Calculated properties

Compound & Space group & System & Functional & Result \\
\hline
In2GaPSb2 & Imm2 & - & DFT-PBE & lowest optical phonon at the zone centre (negative if imaginary) 41.15 cm⁻¹ \\
SnBaTe2 & R-3m, #166 & - & MACE-MPA-0 (machine-learned potential) & lowest optical phonon at the zone centre (negative if imaginary) 25.36 cm⁻¹ \\
Al2O3 (alumina) & R-3, #148 & +3% shear strain between [1-100] and [0001] & rigid-ion Morse (force field) & energy relative to the unstrained cell 2.317 meV/atom; shear stress 2.860 GPa \\
GaMn2CrN & P4/mmm, #123 & P4/mmm order with 33% unlike pairs & SevenNet-l3i5 (machine-learned potential) & transverse speed of sound in a polycrystal 3.484 km/s; elastic Debye temperature 522.9 K \\